With r2SCAN+rVV10, we obtain for the band of the torsion of OH bonded to Si (mixed with the rock of CH3 bonded to N; one mode per cell) at the reacting site after the step Hf-O-H* + Zr(NMe2)4 → Hf-O-Zr(NMe2)3* + HNMe2 (earlier: HfCl4 binds at O-H and loses Cl as HCl, then H2O replaces the grafted group's Cl with OH, releasing HCl (three times)) on α-cristobalite SiO2(101) slab bearing 4.9 single silanols (≡Si-OH) per square nanometer of surface (simulation cell of 1.6 nm²) (remark: not checked against measurements; the product may have lower forms) an out-of-plane IR intensity per cell of 0.1 km/mol.
With r2SCAN+rVV10, we obtain for the band of the symmetric Ge-B stretch of BH2 bonded to two Ge (one mode per cell) at the reacting site after the step B2H6(g) → BH3* + BH3(g) (at the two atoms of one dimer (bare Ge and bare Ge)) on otherwise H-covered Si(001)-2×1 whose top layer is Ge (simulation cell of 2.4 nm²) (remark: not checked against measurements; the product may have lower forms) an out-of-plane IR intensity per cell of 0.6 km/mol.
With rev-vdW-DF2, we obtain for the band of the twist of NH2 bonded to two Si (mixed with the Mo-N stretch of N bonded to Mo and Si; one mode per cell) at the reacting site after the step N-H* + MoF6 → N-MoF5* + HF on (0001)-oriented β-Si3N4 with 6.0 NH2 and 6.0 NH surface species per nm² (simulation cell of 1.5 nm²) (remark: not checked against measurements; other bonds also changed, which the equation doesn't show; the product may have lower forms) an out-of-plane IR intensity per cell of 13 km/mol.
With PBEsol, we obtain for the band of the symmetric Mo-C stretch of CH2 bonded to C and three Mo (mixed with the skeletal bend at CH2 bonded to C and three Mo; skeletal bend at Mo bonded to C and 10 Mo; one mode per cell) at the reacting site before the step Et* + H* → C2H6 (earlier: C2H6 dissociates at a bond to H) on bare Mo(110) surface (simulation cell of 1.1 nm²) (remark: not checked against measurements) an out-of-plane IR intensity per cell of 0.0 km/mol.
Calculations on the band of the bend of NH bonded to Al and Hf (mixed with the antisymmetric Al-N stretch of NH bonded to three Al; the lower in wavenumber of 2 such; one mode per cell) at the reacting site after the step N-H* + Hf(NEtMe)4 → N-Hf(NEtMe)3* + HNEtMe on AlN(10-10) passivated with one NH2 group on every outermost Al and one H atom on every outermost N (simulation cell of 0.9 nm²) with r2SCAN+rVV10 (remark: not checked against measurements; noisy force constants; the product may have lower forms) yield an out-of-plane IR intensity per cell of 4.9 km/mol.